{"compound": "monoclinic ScSnSbS5", "space_group": "P21/m", "method": "r2SCAN+rVV10", "energy of formation [eV per atom]": -0.97}
{"compound": "orthorhombic CuTiS2", "space_group": "Fdd2", "method": "r2SCAN+rVV10", "energy of formation [eV per atom]": -1.07}
{"compound": "triclinic Rh2GeS5", "space_group": "P-1", "method": "r2SCAN+rVV10", "energy of formation [eV per atom]": -0.44}
{"compound": "cubic YPaFe4", "space_group": "F-43m", "method": "r2SCAN", "energy of formation [eV per atom]": 0.06}